First-principles data

K2Na6ThTe6 (R-3, rhombohedral) by r²SCAN+rVV10 → shear modulus 13 GPa, Young's modulus 34 GPa
Ni4Al3Si2 (R-3m, rhombohedral) by r²SCAN → shear modulus 72 GPa, Young's modulus 188 GPa
Ba4Ta7O15 (P4/mmm) by r²SCAN → shear modulus 115 GPa, Young's modulus 291 GPa
Li2Mg3SnP4 (I-42m) by r²SCAN → shear modulus 37 GPa, Young's modulus 92 GPa
MgIn2Te3 (R3m) by r²SCAN+rVV10 → shear modulus 9 GPa, Young's modulus 25 GPa
AgRhS2 (P6_3/mmc, hexagonal) by r²SCAN+rVV10 → shear modulus 23 GPa, Young's modulus 65 GPa
Li2Ca2Sn2Te5 (P-3m1, trigonal) by r²SCAN → shear modulus 24 GPa, Young's modulus 60 GPa
Ti4Ru3 (R-3, rhombohedral) by r²SCAN → shear modulus 99 GPa, Young's modulus 257 GPa
Se6S (C2, monoclinic) by r²SCAN → shear modulus 7 GPa, Young's modulus 18 GPa
B3C17 (R-3) by r²SCAN → shear modulus 349 GPa, Young's modulus 787 GPa
Zn23Cr7HfGeN32 (Cm) by r²SCAN → shear modulus 68 GPa, Young's modulus 178 GPa
LuTa2C3 (Immm, orthorhombic) by r²SCAN → shear modulus 205 GPa, Young's modulus 490 GPa
Mo17FeSi36 (P4/mmm, tetragonal) by r²SCAN → shear modulus 188 GPa, Young's modulus 437 GPa
Mn2Rh2Sb (P4/nmm, tetragonal) by GGA-PBEsol → shear modulus 50 GPa, Young's modulus 132 GPa
CsBaF3 (Pnma, orthorhombic) by r²SCAN → shear modulus 11 GPa, Young's modulus 31 GPa
Ba3PO2N2F (C2/c, monoclinic) by r²SCAN → shear modulus 36 GPa, Young's modulus 92 GPa
Os2ZnGa2 (I4/mmm) by r²SCAN → shear modulus 88 GPa, Young's modulus 232 GPa
Sc6Hf15C19 (P-3, trigonal) by r²SCAN → shear modulus 151 GPa, Young's modulus 358 GPa
RbNbO3 (R3m, rhombohedral) by GGA-PBEsol → shear modulus 30 GPa, Young's modulus 81 GPa
VNiPt2 (Pmmn, orthorhombic) by r²SCAN → shear modulus 95 GPa, Young's modulus 255 GPa
NiW4S8 (R3m, rhombohedral) by r²SCAN → shear modulus 53 GPa, Young's modulus 134 GPa
ordered Ta0.5Nb0.5N (P-6, hexagonal) by r²SCAN → shear modulus 189 GPa, Young's modulus 473 GPa
CuGaO2 (Pna21) by r²SCAN+rVV10 → shear modulus 34 GPa, Young's modulus 93 GPa
Si3AsH6 (P-3, trigonal) by r²SCAN → shear modulus 1 GPa, Young's modulus 4 GPa
NiCo2Te6 (C2/m, monoclinic) by r²SCAN → shear modulus 40 GPa, Young's modulus 101 GPa
Mg2Ni2Ta2O9 (P-3c1) by r²SCAN+U → shear modulus 83 GPa, Young's modulus 215 GPa
CuBe2AlTe4 (I-42m, tetragonal) by r²SCAN+rVV10 → shear modulus 34 GPa, Young's modulus 85 GPa
SrZrRu3Sn2 (P4/nmm) by r²SCAN+rVV10 → shear modulus 47 GPa, Young's modulus 122 GPa
Y3BO6 (Cmc2_1, orthorhombic) by r²SCAN → shear modulus 71 GPa, Young's modulus 184 GPa
AgAl2Br8 (C2/m, monoclinic) by r²SCAN+rVV10 → shear modulus 5 GPa, Young's modulus 13 GPa
Nd2CoNiSi2 (P-4m2, tetragonal) by r²SCAN+rVV10 → shear modulus 47 GPa, Young's modulus 118 GPa
CrSi2-type TaGe2 by r²SCAN → shear modulus 116 GPa, Young's modulus 282 GPa